DFT results

With DFT (PBEsol), we obtain for rhombohedral Cd2CrAl3O8 (space group R-3m, rhombohedral) (same cell size and shape as Zn2CrAl3O8) a maximum local spin moment of 2.769 μ_B.